Calculated properties

ωB97M(2) with measured sublimation enthalpies predicts that the reaction MoCp(CO)2(NO)(g) + 1/4 CH3CH(CH3)OH(g) → Mo(s) + 1/4 CH3C(CH3)O(g) + 11/8 CH2CHCCH(g) + 3/2 CO2(g) + 1/2 N2(g) (remark: the same calculation in ωB97M-V missed its lab check) has a reaction enthalpy ΔH at T = 298 K of 0.87 eV.
CCSD(T)//ωB97X-D3(BJ) predicts that the gas-phase dissociative electron attachment e⁻ + nPrNH2 → C2H5 + CH2NH2⁻ (parent molecule: propylamine) (remark: not checked against measurements) has a thermochemical threshold at 0 K of 3.94 eV.
ωB97M-V/C-PCM//B3LYP-D4 predicts that the aqueous-phase attack of the OH⁻ ion that cleaves the Si–N bond of Si(NH2)(OH)2-NHSiH3 (a cluster representing silicon nitride) (3 additional explicit water molecules, 1 M etchant, associative mechanism) (remark: this method missed its lab check; in ωB97M-V/SMD it lies below a neighboring minimum, so is no barrier from that side) has a relative Gibbs energy of TS4 (hydrogen transfer, 25 °C, separated reactants taken as zero) of 46.5 kJ mol⁻¹ and a Gibbs energy of the fifth transition state relative to the separated reactants (Si-N breaks and H transfer, 25 °C) of 50.9 kJ/mol.
PBEsol ΔSCF on r2SCAN+rVV10 geometries predicts that amorphous HfO2 with 6.7 F atoms/nm² (remark: its lab check passed, but had no case like this; one small patch, and a learned potential made the glass; the surface is metastable, as it has a lower form) has a vacuum-referenced O 1s XPS binding energy of the interior component at a depth of roughly 7 Å (calibrated to a single measured peak) of 535.78 eV.
rev-vdW-DF2 predicts that orthorhombic PtF6 (remark: open d shells are described poorly without a U) has a mean atomic volume of 14.1 Å3/atom.
DFT-r2SCAN predicts that Al interstitial at the interstitial-type Frank partial dislocation in cubic Si (space group Fd-3m) (Burgers vector 1/3⟨111⟩, line along ⟨110⟩, fault plane (111), core structure: 5/7 ring, with every atom fourfold, one defect per 15.4 Å of line) (remark: this method missed its lab check) has a segregation energy to the dislocation with EF at VBM + 0.16 eV, sign chosen so that positive means attraction of 1.32 eV and a segregation energy to the dislocation with EF at VBM + 0.42 eV, sign chosen so that positive means attraction of 1.58 eV.
r2SCAN+rVV10//rev-vdW-DF2 gives the reaction Nb(N(CH3)2)5(g) + 4 SiH3Cl(g) → NbSi2(s) + 5 CH3NCH2(g) + 2 SiCl2(g) + 17/2 H2(g) (remark: this method missed its lab check, putting depositions too far uphill) a reaction energy from total electronic energies of 8.63 eV, a reaction free energy at 200 °C with each gas at 1 bar of 0.61 eV, a reaction free energy at 300 °C with each gas at 1 bar of -0.82 eV and a reaction free energy at 400 °C with each gas at 1 bar of -2.27 eV.
ωB97M-V//ωB97X-D3(BJ) gives the gas-phase dissociative electron attachment e⁻ + ZnF(acac) → ZnF + acac⁻ (acac: acetylacetonato) (remark: not checked against measurements) a thermochemical threshold at 0 K of 1.36 eV.
r2SCAN-D4//ωB97X-D3(BJ) predicts that gaseous MoCpMe (name: (cyclopentadienyl)(methyl)molybdenum) has a quintet–triplet electronic energy gap (EQ − ET) of 0.28 eV.
DD-PBE0 on r2SCAN+rVV10 geometries gives TiO2 in the rutile structure with Sc on 2 of the Ti sites and Cl on 2 of the O sites in 8 formula units (lowest arrangement found, stress-free, space group Imma) (remark: not checked against measurements) a calculated energy band gap of 3.53 eV.
transition-state theory on RPBE//r2SCAN+rVV10 predicts that the reaction PH3(g) + CH3* → PH2* + CH4(g) (exchange with a surface group; the molecule's H atom bonds to the surface group's C atom, and the rest of the molecule stays on the surface) at a surface Ga atom on otherwise adsorbate-free GaP(001) in the 2×4 mixed-dimer structure (H bonded to a neighbouring P, A = 2.36 nm² per cell) (remark: not checked against measurements) has a decadic logarithm of the rate per available site in 1/s, from the gas phase over the barrier, at 1 Torr and 400 °C of -11.2, a decadic logarithm of the rate per available site in 1/s, from the gas phase over the barrier, at 1 Torr and 550 °C of -8.7 and a decadic logarithm of the rate per available site in 1/s, from the gas phase over the barrier, at 1 Torr and 700 °C of -7.0.
r2SCAN molecular dynamics gives one impact of a neutral 15 eV He atom on bare W(100) slab (normally incident, aimed 1.21 Å from one top-layer W atom and 1.58 Å from another, substrate temperature 0 K, depths relative to the highest substrate atom, negative above it) (remark: one trajectory, not a mean) a projectile's kinetic energy 18.2 fs into the simulation of 5.22 eV, a projectile's kinetic energy 22.2 fs into the simulation of 0.96 eV, a projectile's kinetic energy 28.8 fs into the simulation of 4.31 eV, a projectile's kinetic energy 38.3 fs into the simulation of 6.75 eV, a projectile's kinetic energy 44.7 fs into the simulation of 9.88 eV and a projectile's kinetic energy 50.6 fs into the simulation of 10.52 eV.
DFT-HSE06 predicts that Bi on Hf's site in HfSiO4 (space group I41/amd) (in its lowest form at each charge) (remark: not checked against measurements) has a (0/−1) acceptor level above the valence band of 2.05 eV, a pressure dependence of the (0/-1) level above EV, d(ET − EV)/dP of 42 meV/GPa and a pressure coefficient of EC − ε(0/-1) of -17 meV/GPa.
PBE0-D3(BJ)//ωB97X-D3(BJ) gives the gas-phase dissociation CH3CF2 → CH2=CF2 + H (parent molecule: 1,1-difluoroethyl radical) (remark: not checked against measurements) a bond strength (BDE, 0 K) of 1.77 eV.
r2SCAN on PBEsol geometries predicts that H randomly substituted for N in tetragonal W2N (space group I4_1/amd) (12.0 defects per 100 lattice sites, i.e. 36% of the N sublattice) has an approx. W share of PDOS(EF) of 97 %, an approx. N share of PDOS(EF) of 3 % and an approx. H share of PDOS(EF) of 0.0 %.
DLPNO-CCSD(T)/CBS//B3LYP-D4 plus ωB97M-V/SMD solvation predicts that Si–O bond rupture in the Si(NH2)(OH)2-OSiH3 cluster model of silicon oxynitride on acid hydrolysis by H3O⁺ in aqueous medium (3 additional explicit water molecules, 1 M etchant, associative mechanism) (remark: this method missed its lab check) has a ΔG(TS4) vs. separated reactants (Si–O cleavage, 25 °C) of 25.8 kJ mol⁻¹ and a relative Gibbs energy of the post-reaction complex (25 °C, separated reactants as zero) of 12.3 kJ mol⁻¹.
transition-state theory on rev-vdW-DF2//r2SCAN+rVV10 predicts that the reaction N-H* + Hf(NEtMe)4 → N-Hf(NEtMe)3* + HNEtMe (Hf(NEtMe)4 = tetrakis(ethylmethylamido)hafnium) on NH2/NH-terminated amorphous Si3N4 (4.3 NH2/nm², 4.3 NH/nm²) (surface cell area 2.33 nm², p = 10 Pa) (remark: this method missed its lab check on sticking probabilities; its edge-sharing tetrahedra may be unusually reactive; one patch of a glass that a learned potential made; the slab has a lower form) has a log10 of the net turnover frequency in s⁻¹ at 150 °C, neglecting competing reactions of 1.9, a log10 of the net turnover frequency in s⁻¹ at 250 °C, neglecting competing reactions of 0.6, a log10 of the net turnover frequency in s⁻¹ at 350 °C, neglecting competing reactions of -0.3 and a log10 of the net turnover frequency in s⁻¹ at 450 °C, neglecting competing reactions of -0.9.
r2SCAN+rVV10 predicts that 1,2,4-triazole adsorbed on bare ruthenium(0001) (in-plane cell area 1.01 nm²) has an energy change on adsorption of the intact molecule (negative if bound) of -1.63 eV.
B2GP-PLYP-D3(BJ)//ωB97X-D3(BJ) gives the gas-phase dissociative electron attachment e⁻ + Zr(NMe2)(OH)2 → Zr(OH)2 + NMe2⁻ (remark: not checked against measurements; a ground state's spin is unsure) a thermochemical threshold at 0 K of 3.67 eV.
transition-state theory with Eckart tunneling on PBE0-D3(BJ)//ωB97X-D3(BJ) gives the gas-phase abstraction Ru(cymene)(tmm) + OH → Ru(cyclo[C(CH(CH2)(CH3))CHCHC(CH3)CHCH])(tmm) + H2O (cymene: p-cymene, tmm: trimethylenemethane) (remark: not checked against measurements) a log₁₀ of the second-order rate constant (cm³ molecule⁻¹ s⁻¹) in the infinite-pressure limit at 100 °C of -12.0, a log₁₀ of the second-order rate constant (cm³ molecule⁻¹ s⁻¹) in the infinite-pressure limit at 200 °C of -12.3, a log₁₀ of the second-order rate constant (cm³ molecule⁻¹ s⁻¹) in the infinite-pressure limit at 300 °C of -12.5 and a log₁₀ of the second-order rate constant (cm³ molecule⁻¹ s⁻¹) in the infinite-pressure limit at 400 °C of -12.6.
r2SCAN+rVV10 gives Be/F co-substituted anatase TiO2 with 1 Be on the Ti sublattice and 2 F on the O sublattice per 8 f.u. (lowest-energy config. found, stress σ = 0, s.g. P1) (remark: not checked against measurements) a ⟨Ti–X⟩ bond length of 1.935 Å, a minimum Ti bond distance d_min of 1.808 Å, an effective coordination number of Ti of 5.8, a maximum displacement d_max of Ti from its ideal site of 0.16 Å, a ⟨Be–X⟩ bond length of 1.560 Å and a minimum Be bond distance d_min of 1.539 Å.
a collision-limit estimate on PBE0-D3(BJ) gives the gas-phase reaction WOF4(NHMe2) → WOF4 + HNMe2 (remark: not checked against measurements) a log10(k∞,max/s⁻¹) at 200 °C of 6.2, a log10(k∞,max/s⁻¹) at 300 °C of 8.3 and a log10(k∞,max/s⁻¹) at 400 °C of 9.8.
PBEsol on HSE06 geometries gives a C self-interstitial (C_i) in 4H-SiC (4H polytype, charge 0, spin 1, about Cs symmetry, nucleus: Si with 4 C at 1.78 to 1.88 Å, 2.56 Å from the atom with the most spin) a site spin magnetisation (Voronoi-cell integration) of 0.082 electrons.
DFT-HSE06 gives Ti in an interstitial position (Ti_i) in cubic BN (space group F-43m) (remark: a lower state may be missing; less sure for a partly filled d or f shell; the host's gap may be too narrow; this method missed its lab check) a (+4/+3) transition level above the valence band of 0.62 eV, a (+4/+3) transition level below the conduction band of 5.17 eV, a (+3/+2) triple donor level above the valence band of 1.46 eV and a (+3/+2) triple donor level below the conduction band of 4.33 eV.